Simulation summary

Formula  Theory  Remark  Dissociation energy at 0 K [eV]
gas-phase dissociation BBr3(OMe2)⁺ → BBr3 + Me2O⁺  ωB97M-V//ωB97X-D3(BJ)  not checked against measurements  1.32
loss of Cl⁻ from gaseous NiCl2(PH3)⁻ to give NiCl(PH3)  ωB97M-V//ωB97X-D3(BJ)  not checked against measurements  1.79